Calculated properties

When ReBiO4 [Cmcm, no. 63] (-3% uniaxial strain parallel to [001]) is calculated with DFT-LDA, the DOS within ~0.4 eV of EF is 0.227 states/eV per atom, the strain energy is 7.249 meV atom⁻¹ and the uniaxial tensile stress (negative in compression) is -5.670 GPa. When Pd2GeSi [Pmc21, no. 26] ((001) plane strained biaxially by +3%) is calculated with PET-OMAD-S (machine-learned potential), the strain energy is 14.29 meV atom⁻¹ and the half-trace of the in-plane stress tensor (compression negative) is 4.852 GPa.